When Heusler MnCo2Ge is calculated with DFT (PBEsol), the elastic-constant Debye temperature TD is 502.5 K.

We ran DFT-LDA on ZnAl2S2Se2 in Cmm2, No. 35 and found that its elastic-constant Debye temperature TD is 341.1 K.

When Sr2ScMnO5F in Pmmm is calculated with DFT (PBEsol) (remark: not the ground state), the elastic-constant Debye temperature TD is 606.3 K.

We ran DFT (PBEsol) on ZrTaC2 in P4/mmm, No. 123 and found that its elastic-constant Debye temperature TD is 643.3 K.